First-principles data

1. Mg6GeO8 (Fm-3m): rigid-ion Morse (force field) bulk modulus B_0 147 GPa
2. AgCu5 (Cmmm), (100) surface, 10.9 Å film: HSE calculated band-gap energy 0.00 eV
3. Ni3Ag3Sn2 (R-3m), (11-20) surface, 8.7 Å film: GGA-PBEsol electron work function 4.61 eV
4. Pb4Cd2S3Se3 (C2/m): r²SCAN cell volume per atom 25.9 Å3/atom
5. Hf2ZrTiSe8 (C2/m), sheet, 1 layer: rev-vdW-DF2 VBM depth below vacuum 5.64 eV
6. Cs2SrSe2O8 (R-3m): HSE density 4.461 g/cm3, average nearest-neighbor distance 1.906 Å, lattice parameter a 5.931 Å, unit-cell edge length c 23.44 Å, avg. distance from Cs to its 10 NNs 3.215 Å
7. Zr3W3Al2C4 (P-3m1): HSE density of states within about 0.4 eV of the Fermi energy 0.303 states/eV per atom
8. BaInTaO5 (C2/c): MACE-MPA-0+D3(BJ) (machine-learned potential) cell volume per atom 16.0 Å3/atom
9. V3Ru (Fm-3m): LDA (remark: doubtful: it includes the strain energy of another functional's geometry) heat of formation -0.26 eV per atom
10. Zr4Ru (I4/m), (110) surface, 11.0 Å film: HSE (remark: doubtful: it includes the strain energy of another functional's geometry) specific surface energy 1.59 J m⁻²
11. CdHgS2 (010) (Pmc21), 7.2 Å film: PET-OMat-S (machine-learned potential) specific surface energy 0.16 J m⁻²
12. SrSc2O4 (Cmcm), K substituting for Sr, 1 in 6: HSE calculated width of the largest electronic gap close to E_F 3.079 eV, calculated highest occupied to lowest unoccupied eigenvalue gap 0.955 eV, M_tot per cell 1 Bohr magnetons, maximum spin magnetic moment on a single atom 0.471 Bohr magnetons
13. TaRhNiZn (I-4m2): r2SCAN+SOC (remark: doubtful: the average over energy may be far from the value at the Fermi level itself, and can even change the other way) density of states within about 0.4 eV of the Fermi energy 0.556 states/eV per atom
14. TiMo2RuN4 (P-3m1), substitutional fluorine on the nitrogen site (next to 3 Mo and 3 Ru), 1 in 16: HISS density of states within about 0.4 eV of the Fermi energy 0.269 states/eV per atom
15. CsMnCl3 (Pm-3m), neutral H interstitial, 30-atom cell: PBEsol+DMFT largest screened d-shell local moment in the paramagnetic phase 4.863 Bohr magnetons, max. instantaneous d moment 4.877 Bohr magnetons
16. LiFeMoO4Cl (P21/m), substitutional silver on the iron site, 1 in 4: r2SCANh calculated width of the largest electronic gap close to E_F 0.976 eV, calculated highest occupied to lowest unoccupied eigenvalue gap 0.686 eV, M_tot per cell 13 Bohr magnetons, maximum spin magnetic moment on a single atom 4.048 Bohr magnetons